Computed values

Within r2SCAN meta-GGA, LaPrNi₈Ru₂ in C222, #21 (remark: 4f moments left out) is found to have a largest atomic moment of 1.06 μB, a magnetisation of 0.40 T, a size of the spin polarisation at Fermi level of 45 % and a lead of parallel spins over the best other order of 11 meV per magnetic atom. Bi5Se8 in R-3m was studied in r²SCAN+rVV10 (remark: the magnetic order is undecided), where its largest atomic moment equals 0.10 μB, its magnetisation equals 0.01 T and its size of the spin polarisation at Fermi level equals 14 %.